Simulation summary

According to r²SCAN+SOC, HfCrRuAl in F-43m, cubic has a largest spin moment on one atom of 3.187 μB and a largest orbital moment on one atom, in size of 0.035 μB.